Calculated properties

formula	space group	case	functional	remark	result
HgZnSi2P4	I-4	-	r2SCAN	-	density ρ 4.63 g/cc; formation energy with respect to competing phases 7 meV atom⁻¹; cohesive energy of the solid 3.36 eV atom⁻¹
CoBe	Pm-3m	-	r2SCAN	-	enthalpy of formation -0.2 eV atom⁻¹
Re3Fe	P63/mmc	-	r2SCAN	-	shear modulus of elasticity 130 GPa; elastic modulus (E) 344 GPa
yttrium nickel borocarbide (112)	I4/mmm	spin-restricted	r2SCAN	-	electron work function 4.0 eV
sodium dihydrogen phosphide (001)	C2/c	-	r2SCAN+rVV10	-	surface energy γ 0.2 J m⁻²
Th3PN3	R-3	-	r2SCAN	-	phonon thermal conductivity κ_ph in the direction where it is highest, from the Boltzmann equation with r2SCAN at 300 K 11.25 W/m-K
Mg2GeSiN4	Pmn21	(010) surface	r2SCAN	-	VBM depth below vacuum 4.5 eV
Y2Ir2Ge	C2/c	-	the Boltzmann equation for a metal (on r2SCAN's electron-phonon coupling, with PBEsol's spin-orbit correction)	-	electron λ_mfp (300 K, r2SCAN, any SOC correction applied) 2.1 nm; r2SCAN electron-phonon resistivity at 300 K, SOC-corrected where applicable 149.15 μΩ cm; line resistivity at 8 nm linewidth and 300 K (square cross-section, r2SCAN with any spin-orbit coupling correction) 143.9 μΩ cm; Drude momentum relaxation time of electrons at 300 K in r2SCAN, with any spin-orbit coupling correction included 6.5 fs; ratio of the largest to the smallest principal resistivity 2.52; electrical resistivity due to phonon scattering at 300 K along the least resistive direction 96.50 μΩ cm
Ti9SnO20	C2/m	-	HSE06	-	calculated band gap E_g 3.4 eV
CdMnAl4S8	P-4	temperature: 300, mass of: Cd, mass: 65.4	Boltzmann equation in r2SCAN+rVV10, with Cd's mass set to 65.4	without scattering by spins	r2SCAN Boltzmann-transport lattice thermal conductivity κ_lat at 300 K, averaged over x, y and z, with the mass of one element artificially changed 7.87 W/m-K; lattice thermal conductivity along the most conductive direction at 300 K (BTE, r2SCAN, atomic mass of one element changed) 7.92 W/m-K; minimum over directions of the lattice thermal conductivity κ_l at 300 K from r2SCAN Boltzmann transport with mass substitution on one element 7.84 W/m-K; ratio of maximum to minimum directional lattice thermal conductivity at 300 K from the Boltzmann transport equation with r2SCAN and an altered atomic mass for one element 1.01; r2SCAN BTE isotope-pure κ_ph at T = 300 K, averaged over directions, with one element assigned a different mass 7.95 W/m-K; κ_ph,a (300 K, r2SCAN BTE, modified mass for one atomic species) 7.84 W/m-K
InGe2Te3	Immm	-	r2SCAN, for the best-conducting or the mean polarisation	-	photon energy at which the imaginary part of the interband dielectric function reaches 1 (highest-conductivity polarization or polarization average) 0.48 eV
AgZn3GaS5	P1	-	HSE06	-	net magnetization 0.0 Bohr magnetons per atom